Compound & Symmetry & Functional & Remark & Result \\
\hline
C$_{7}$H$_{13}$Cl$_{2}$Mo$_{2}$NO$_{6}$ & P$\bar{1}$, No. 2 & HSE & - & calculated lowest direct bandgap 3.35 eV; bandgap calculated with spin–orbit coupling (SOC) 3.33 eV \\
La$_{3}$SmN$_{4}$ & P2/c, No. 13 & HSE & 4f levels left out & calculated lowest direct bandgap 0.86 eV \\
RbAlMo$_{2}$O$_{8}$ (rubidium aluminum molybdate) & P$\bar{3}$m1, No. 164 & HSE & - & calculated lowest direct bandgap 5.43 eV; bandgap calculated with spin–orbit coupling (SOC) 5.43 eV \\
ScAlSe3 & Ama2, no. 40 & GW (G₀W₀@r2SCAN) & - & calculated lowest direct bandgap 3.10 eV; Z(VBM) 0.77; Z(CBM) 0.74; bandgap calculated with spin–orbit coupling (SOC) 3.04 eV; calculated smallest direct gap including spin–orbit coupling (SOC) 3.04 eV \\
Hg3GeSe2F6 & P-3m1 & r2SCAN+rVV10 & - & calculated lowest direct bandgap 3.41 eV; bandgap calculated with spin–orbit coupling (SOC) 3.10 eV \\
anti-Ruddlesden-Popper Sr$_{4}$P$_{2}$O & - & HSE & - & calculated lowest direct bandgap 1.97 eV; bandgap calculated with spin–orbit coupling (SOC) 1.91 eV \\
CsRbEu2Bi2 & P4mm & r2SCAN+rVV10 & - & calculated lowest direct bandgap 0.30 eV; bandgap calculated with spin–orbit coupling (SOC) 0.08 eV \\
Mg$_{3}$MnTa$_{2}$N$_{6}$ & C2/m, No. 12 & HSE & - & calculated lowest direct bandgap 0.97 eV \\